First-principles data

Al$_{2}$SiO$_{5}$ glass, reaction Al-O + HCl → Al-Cl + H-O of one molecule with one Al-O bond, attack on the Al of an AlO5 unit at one 1.92 Å bond chosen for a low saddle point, leaving O shared by 3 Al at 124° and 127° to that bond
functional: r²SCAN+rVV10
remark: a learned potential made the glass
zero-point correction to the energy of the molecule beside the bond before it reacts (relative to the free gas and the empty glass): 0.06 eV
zero-point correction to the transition-state energy (relative to the free gas and the empty glass): 0.03 eV
zero-point correction to the reaction energy (from the free gas and the empty glass): 0.16 eV

surface reaction IrCl(CO)$_{3}$(ads) + Si(ads) → Ir(CO)$_{3}$(ads) + SiCl(ads) on Ir(111) bearing 7.8 preadsorbed Si per nm², 1.03 nm² of surface per periodic cell
functional: harmonic transition-state theory on RPBE//rev-vdW-DF2
remark: a bond is so stretched that an adsorbate may be little more than its pieces; it may split as it lands; the barrier may be far too high, as the path may not begin at the reactant's lowest pose; only an estimate, as no saddle converged; may be too fast, as any rise to the separated fragments isn't counted
log10 of the forward rate constant in s⁻¹ (200 °C, per site at unit coverages): 3.2
log10 of the forward rate constant in s⁻¹ (300 °C, per site at unit coverages): 4.8
log10 of the forward rate constant in s⁻¹ (400 °C, per site at unit coverages): 6.0

Mg substituting for Al at the Σ11 (113)[1-10] symmetric tilt grain boundary in L12 Al3Sc, one solute atom per 1.11 nm²
functional: PBEsol
remark: not checked against measurements
Rice-Wang change in the work of separation per solute atom (negative if embrittling) (solute left where the cleavage finds it): 0.25 eV

HCN on Al/Cu-terminated η2-CuAl(001) (axis setting b < c < a)
functional: rev-vdW-DF2
remark: this method missed its lab check
adsorption energy (negative if bound): -1.39 eV
formation energy (against CH4(g), NH3(g) and H2(g)): 1.82 eV

surface step CpAlCl2(a) → AlCl2(a) + Cp(a) on a RuAl(110) slab terminated by both Al and Ru
functional: r²SCAN+rVV10//rev-vdW-DF2
remark: the same calculation in rev-vdW-DF2 missed its lab check; the slab's lower magnetic state isn't used
energy of the transition state relative to the gas-phase reactant: -3.20 eV

silicon carbide (space group P6$_{3}$mc), interstitial O at the Si core of the vacancy-type Frank partial dislocation, 4H polytype, b = 1/4[0001], u = ⟨11-20⟩, stacking-fault plane (0001), lowest-energy core model found, linear defect density 1 per 12.3 Å
functional: dielectric-dependent r²SCAN hybrid on r²SCAN geometries
remark: the same calculation in r2SCAN missed its lab check in Si; the clean core has a lower form, which was corrected for
binding energy to the dislocation (positive if they attract, charge 0): 5.80 eV

initially bare MgO(100) surface with O replaced by 2 F (0.7 per nm²), recoil ejection of F from the surface, outward normal impulse on an outermost fluorine atom bound to the surface via 2 magnesium neighbors, 1.41 nm² simulation cell at 0 K
functional: PBEsol on r²SCAN geometries
remark: not checked against measurements
frozen-atom removal energy (to take neutral F far away with every atom frozen): 7.02 eV

Zr substituting for one Co atom at a depth of 0.1 Å in Co/Si-terminated CoSi(100)
functional: r²SCAN+rVV10 on rescaled rev-vdW-DF2 geometries
remark: the same calculation in rev-vdW-DF2 missed its lab check on pure metals; the slab may have a lower magnetic state; the clean slab may be magnetic
substitution energy (Zr taken from solid Zr, Co returned to ferromagnetic solid Co): -0.01 eV

dissociation of adsorbed CH$_{3}$CH(CH$_{3}$)OH into adsorbed CH$_{3}$CH(CH$_{3}$)O and H on C$_{6}$H$_{6}$-precovered Mo(110) (1.7 C$_{6}$H$_{6}$ per nm²), 1.75 nm² of surface per periodic cell
functional: optB88-vdW//rev-vdW-DF2
remark: the same calculation in rev-vdW-DF2 missed its lab check on clean surfaces' barriers
activation barrier from the adsorbed reactant: 0.20 eV

HfZrO4 (space group Pc), Si on Hf's site next to Si on Hf's site, polar orthorhombic phase, Hf and Zr in alternate (001) planes, charge -1, spin 1/2, about C1 symmetry, nucleus: Hf with 7 O at 2.01 to 2.27 Å, 3.42 Å from the atom with the most spin
functional: PBEsol on HSE06 geometries
remark: this charge is never the stable one
net spin on the atom (in its Voronoi cell): 0.091 electrons

amorphous In-Zn oxide (In:Zn = 1:3), Zn atom (bonded to 4 O; 2.40 Å from the defect) at interstitial H (charge +1; as a hydroxyl; nearest metals Zn at 2.4 Å, In at 2.5 Å, Zn at 2.5 Å, In at 2.6 Å and Zn at 3.0 Å)
functional: r²SCAN
remark: such values missed their lab check; a learned potential made the glass
quadrupole coupling C_Q of ⁶⁷Zn: -29.7 MHz
field-gradient asymmetry η: 0.22

clean anatase TiO$_{2}$(101), reaction TiCl4 → TiCl3* + Cl* (dissociative adsorption), calculated in a cell of 1.16 square nanometers
functional: HSE06-D3(BJ)//r²SCAN+rVV10
remark: r2SCAN+rVV10 missed its lab check on barriers
activation barrier (from the adsorbed state): 0.33 eV
transition-state energy (relative to the separated reactants): -1.70 eV
reverse barrier: 0.23 eV
overall barrier (largest rise from any state to a later one): 0.33 eV

TiSi$_{2}$O$_{6}$ glass, one CH4 molecule, lowest-energy interstitial site of one cell, centre 2.75 Å from the nearest pristine host atom, shortest contact with the host H···O 2.48 Å
functional: rev-vdW-DF2 on r²SCAN+rVV10 geometries
remark: not checked against measurements; a learned potential made the glass; bonds of the glass change; counted from a lower form of the glass
solution energy (from the free gas, negative if bound): 0.11 eV

monoclinic zirconium dioxide, substitutional Y impurity at the Zr site, charge +1, spin 1, about C1 symmetry, nucleus: O with 2 Zr at 2.12 to 2.14 Å, 1 O at 2.26 Å and 1 Y at 2.26 Å, 2.65 Å from the atom with the most spin
functional: DD-PBE0 on HSE06 geometries
remark: a lower, rearranged state exists
isotropic ¹⁷O hyperfine coupling a: -30.7 MHz
axial ¹⁷O hyperfine coupling b (A∥ = a + 2b): -36.4 MHz
quadrupole coupling eQVzz/h of ¹⁷O: -8.36 MHz
net spin on the atom (in its Voronoi cell): 0.466 electrons

SiMe3Cl adsorbed on bare α-Al2O3(1-102), molecular adsorption, coverage 0.82 nm⁻²
functional: r²SCAN+rVV10
remark: at best metastable, as a reacted form is lower in r2SCAN+rVV10
deformation energy of the surface: 0.11 eV
deformation energy of the adsorbate: 0.12 eV
interaction energy of the deformed adsorbate and surface: -1.14 eV
nonlocal dispersion term of the adsorption energy: -0.41 eV

gaseous MoO2Cl(NEt2), name: chloro(diethylamido)dioxomolybdenum
functional: G0W0@ωB97X-D3(BJ)//ωB97X-D3(BJ)
remark: not checked against measurements
binding energy of occupied level 25 (counted from the highest, with levels of like energy grouped): 28.5 eV